Computed values

crystal	case	functional	remark	result
free-standing (112) slab of tetragonal (P42/nmc) HfO₂ with 5 cation layers	clean slab with symmetry constraints, indexed to a 3.6 × 3.6 × 5.2 Å bulk cell	r2SCAN+rVV10	not checked against measurements; keeps its phase only while its symmetry is held; the k-mesh can miss a band edge	ionisation energy I (mean of top and bottom faces) 5.48 eV; average electron affinity (EA) of the top and bottom surfaces 1.60 eV; calculated band gap (counting any surface states) 3.88 eV
freestanding (100)-oriented Hf₀.₅Zr₀.₅O₂ thin film 2 cation layers thick, cut from the ferroelectric orthorhombic Pca2_1 phase	polar axis along c, alternating Hf and Zr planes, 2 H₂O adsorbed per 26 Å² surface cell on each side	one-shot HSE06 on r2SCAN+rVV10 orbitals and geometries	this method missed its lab check; sensitive to the arrangement of H; the k-mesh can miss a band edge	IP (bulk VBM, P⁺ surface) 6.77 eV; ionization energy from the bulk VBM at the negative polar surface 6.94 eV
free-standing (001) slab of monoclinic (P21/c) HfO₂ with 6 cation layers	2×1 cell, bare, doped with 2 Gd for Hf and 1 O vacancy per 53 Å² cell, dopants in the middle layers	one-shot HSE06 on r2SCAN+rVV10 orbitals and geometries	not checked against measurements; the doped film is only metastable; the k-mesh can miss a band edge; 4f levels left out	ionization energy of the surface with the higher vacuum level 8.19 eV; ionization energy of the surface with the lower vacuum level 7.66 eV; electron affinity of the surface with the higher vacuum level 3.37 eV; electron affinity (EA) on the lower-vacuum-level side 2.85 eV; calculated band gap (counting any surface states) 4.82 eV
free-standing (1̄01) slab of monoclinic (P21/c) ZrO₂ with 8 cation layers	each surface carrying 3 added H₂O per 35 Å²	r2SCAN+rVV10	the same calculation in HSE06 missed its lab check; sensitive to the arrangement of H; the k-mesh can miss a band edge	ionisation potential from the bulk valence band maximum averaged over the two faces 6.40 eV
freestanding (011̄2)-oriented α-Al₂O₃ (corundum structure, R3̄c) film 8 cation layers thick	Miller indices referred to a 4.8 × 4.8 × 13.0 Å cell, 2 H₂O adsorbed per 24 Å² surface cell on each side	one-shot HSE06 on r2SCAN+rVV10 orbitals and geometries	this method missed its lab check; sensitive to the arrangement of H; the k-mesh can miss a band edge	ionisation potential from the bulk valence band maximum averaged over the two faces 7.58 eV
a free-standing (001) film of 6 cation layers cut from polar orthorhombic (Pca21) Hf0.5Zr0.5O2	polar axis c, Hf and Zr in alternate planes, 1×2 cell, with 2 × (OH⁻ added on the positive face and H⁺ added on the negative face), doped with 2 Gd for Hf and 1 O vacancy per 53 Å² cell, dopants in the outermost cation layer at the polarization's negative face	r2SCAN+rVV10	not checked against measurements; sensitive to the arrangement of H; the k-mesh can miss a band edge; 4f levels left out	ionization energy at the positive polar face 6.74 eV; ionization energy of the negative polar surface 6.21 eV; electron affinity of the positive polar surface 2.64 eV; electron affinity E_vac − E_C on the side with negative bound polarization charge 2.11 eV; calculated band gap (counting any surface states) 4.10 eV
freestanding anatase (I41/amd) TiO₂ (112) slab with 6 cation layers	both surfaces substituted, each with 1 × (3 O → 2 N) per 29 Å²	one-shot HSE06 on r2SCAN+rVV10 orbitals and geometries	not checked against measurements; the k-mesh can miss a band edge	ionisation energy I (mean of top and bottom faces) 7.33 eV
a free-standing (101) film of 6 cation layers cut from tetragonal (P42/nmc) HfO2	indexed on a 3.6 × 3.6 × 5.2 Å cell, bare, doped with 1 Ce for Hf per 45 Å² cell, dopants in the middle layers	one-shot HSE06 on r2SCAN+rVV10 orbitals and geometries	not checked against measurements; the k-mesh can miss a band edge	ionisation energy I (mean of top and bottom faces) 7.89 eV; average electron affinity (EA) of the top and bottom surfaces 3.42 eV; calculated band gap (counting any surface states) 4.48 eV
2-cation-layer free-standing (0001) slab of hexagonal wurtzite ZnO (P63mc)	2×2 in-plane cell, positive termination decorated with F⁻ and negative termination with H⁺, 2 of each per 36 Å²	HSE06 on r2SCAN+rVV10 geometries	this method missed its lab check; sensitive to the arrangement of H; the k-mesh can miss a band edge	IP (bulk VBM, P⁺ surface) 7.66 eV; ionization energy from the bulk VBM at the negative polar surface 6.06 eV
10-cation-layer free-standing (112̄0) slab of hexagonal wurtzite AlN (P63mc)	each surface carrying 1 added HF per 27 Å²	r2SCAN+rVV10	not checked against measurements; sensitive to the arrangement of H; the k-mesh can miss a band edge	ionisation energy I (mean of top and bottom faces) 6.87 eV; average electron affinity (EA) of the top and bottom surfaces 3.26 eV; calculated band gap (counting any surface states) 3.60 eV